Calculated properties

Q: What does HSE06 give for oxygen interstitial close to the amorphous Al$_{2}$O$_{3}$/amorphous InGaZnO$_{4}$ interface (3.9 Å into the amorphous InGaZnO4 from interface 1, bonded to 1 Ga + 2 O at charge +2, bonded to 1 Ga + 2 In at charge -2) (remark: one site in one model; its depth differs with its charge; this method missed its lab check)?
A: The Hubbard U of the defect level, U_eff, with q = +1 as the middle charge state is 0.56 eV and the Hubbard U of the defect level, U_eff, with q = 0 as the middle charge state is 0.52 eV.

Q: What does HSE06 on r2SCAN geometries give for an In atom (neighbours O at 2.14, 2.14, 2.15, 2.16, 2.33 and 2.35 Å; nearest metal In at 3.17 Å; 2.94 Å from the defect) at interstitial H (charge 0; as H on metal; nearest metals Zn at 1.8 Å, Ga at 2.7 Å, Zn at 2.9 Å, In at 2.9 Å and In at 3.2 Å) in non-crystalline In–Ga–Zn oxide with [In]:[Ga]:[Zn] = 1:1:2 (remark: a learned potential made the glass; the structure isn't a minimum in HSE06; this form is never the stable one in HSE06)?
A: The s-channel spin population in the atom's projector augmented-wave sphere is -0.002 electrons, the atomic p spin population (PAW sphere) is -0.002 electrons and the d spin density integrated over the atom's PAW sphere is -0.001 electrons.

Q: What does HSE06 give for Ta2PdSe6 (C2/m) (r2SCAN structure, axes b < c < a) (remark: without dispersion, so weakly bound layers or chains may lie too far apart)?
A: The ρλ (constant λ, from direction-averaged σ) is 90.5 ×10⁻¹⁶ Ω m².

Task: estimate the HSE06 on r2SCAN+rVV10 geometries result for rock salt Al0.67Sc0.33N with Ca on 8.33% of the cation sites and O on 8.33% of the anion sites (stress-free, one quasi-random Al28Sc16Ca4N44O4 cell) (remark: the same calculation in r2SCAN+rVV10 missed its lab check).
Answer: relative energy with respect to the wurtzite phase 146.4 meV per formula unit

Task: estimate the r2SCAN+rVV10 result for the etch step CH3Cl(g) → CH3 (on 1 Pd) + Cl (on 3 Pd) (CH3Cl breaking its C-Cl bond) on pristine Pd(111) surface (simulation cell with a 1.05 nm² cross-section parallel to the surface) (remark: not checked against measurements; r2SCAN+rVV10's magnetism here may be an artefact).
Answer: adsorption energy E$_{ads}$ prior to reaction, with negative values for exothermic adsorption -0.67 eV and ΔE$_{rxn}$ (separated reactants → product) -1.58 eV

Task: estimate the r²SCAN result for a Zn atom (bonded to 4 O; 2.51 Å from the defect) at interstitial H (charge -1; as a hydroxyl; nearest metals Zn at 2.5 Å, Ga at 2.6 Å, In at 2.7 Å, Zn at 2.8 Å and Ga at 3.0 Å) in underdense amorphous InGaZnO$_{4}$ of density 5.53 g/cm³ (remark: not checked against measurements; a learned potential made the glass; the structure isn't a minimum in HSE06; metals trap two of the electrons, and in HSE06 such forms are almost never as stable as charge +1; includes a lasting rearrangement of the glass; without the cell's charged background, about 0.2 eV higher per unit of positive charge; with the core hole its sign may differ).
Answer: Zn 1s BE shift (initial state only) vs. mean Zn BE of the defect-free film 0.31 eV and Zn 1s binding energy shift without final-state effects, relative to the same atom in the absence of the defect 0.39 eV

Q: What does harmonic transition-state theory on rev-vdW-DF2 give for the surface reaction BH(ads) → B(ads) + H(ads) on Rh(111) (remark: this method missed its lab check on barriers)?
A: The log10 of the rate constant of the forward reaction in s⁻¹ at 200 °C is 8.3, the log10 of the rate constant of the forward reaction in s⁻¹ at 300 °C is 9.2, the log10 of the rate constant of the forward reaction in s⁻¹ at 400 °C is 9.7 and the log₁₀(k_−1/s⁻¹), reverse step, per site with θ = 1 for each reacting adsorbate, T = 300 °C is 10.4.

Q: What does PBE0-D3(BJ)//ωB97X-D3(BJ) give for the gas-phase reaction Ru(EtCp)(dmpd) + C6H5OH → Ru(OC6H5)(EtCp) + Hdmpd (second reactant: a molecular model of a phenolic hydroxyl; surface modeled: an oxidised carbon mask, or a resist; Hdmpd: 2,4-dimethyl-1,3-pentadiene, dmpd: 2,4-dimethylpentadienyl) (remark: not checked against measurements; the saddle lies below the separated products; part of the path wasn't followed, so the barrier may be higher)?
A: The ΔH‡(298 K) relative to separated reactants on the singlet surface is 59.9 kJ/mol.